DFT results

At the r2SCAN+U+rVV10 level, RbTlNiBr$_{4}$ in No. 11 shows a hole mass (at 11° from a) of 1.3 m_e, a hole mass (at 11° from the normal to the ab plane) of 4.1 m_e and a hole mass (along b) of 4.8 m_e.
At the r2SCAN level, La$_{2}$Rh$_{4}$In$_{3}$ in No. 64 shows an electrons per atom (filled shells, La 5d) of 2.1, a band centre from the Fermi level (filled shells, La 5d) of -2.62 eV, an electrons per atom (filled shells, La 4f) of 0.2, a band centre from the Fermi level (filled shells, La 4f) of -1.81 eV, an electrons per atom (filled shells, Rh 4d) of 8.4 and a band centre from the Fermi level (filled shells, Rh 4d) of -2.21 eV.
According to r2SCAN, Zr5FePb3 in P63/mcm has a mean Bader charge (Zr) of 1.13 e, a mean Bader charge (Fe) of -1.18 e and a mean Bader charge (Pb) of -1.50 e.
At the HSE06 level, Sr$_{3}$BiFe$_{2}$O$_{9}$ in No. 164 shows a calculated band gap of 0.00 eV.
At the r2SCAN level, CaAl2Si2 in P-3m1 shows a colour CIELAB (L*) of 74, a colour CIELAB (a*) of 0.00, a colour CIELAB (b*) of -6 and a colour CIELAB (C*) of 6.
At the r2SCAN level, LaNi$_{5}$Ge$_{3}$ in No. 63 shows a mean Bader basin volume (La) of 21.5 Å³, a mean Bader basin volume (Ni) of 12.9 Å³ and a mean Bader basin volume (Ge) of 15.9 Å³.
According to r2SCAN+rVV10, GaSiTe$_{3}$ in No. 162 has a mean Bader basin volume (Ga) of 15.7 Å³, a mean Bader basin volume (Si) of 16.2 Å³ and a mean Bader basin volume (Te) of 38.1 Å³.
At the r2SCAN level, CaIr$_{6}$Ga$_{12}$ in No. 166 shows an absorption of a small sphere in water (400 to 700 nm) of 14 μm²/μm³ and an absorption of a small sphere in water (700 to 1350 nm) of 7.4 μm²/μm³.